First-principles data

Calculations on BH2OH* → BHOH* + H* on Mo(110) with RPBE//rev-vdW-DF2 (remark: not checked against measurements) yield a ΔE_r (each adsorbed species calculated separately) of -0.19 eV. With rev-vdW-DF2, we obtain for the reaction CHCHCCH* + O* → CHCCHC* + OH* on Ru(10-11) (remark: not checked against measurements) a ΔE_r (each adsorbed species calculated separately) of 0.28 eV.